Simulation summary

compound, symmetry, system, theory, average DOS within approximately ±0.2 eV of the Fermi level [states/eV per atom]
Ta2Al3, Fdd2, "(100) surface plane, 9.1 Å slab", DFT (LDA), 0.420
Ag9Cu, P4/mmm, "(110) surface plane, 8.1 Å slab", DFT-PBEsol, 0.302
Ba3Au4Cu2, C2/m, -, HISS, 0.317
Y3Se2S2, C2/m, "(001) surface plane, 6.8 Å slab", DFT-PBEsol, 0.350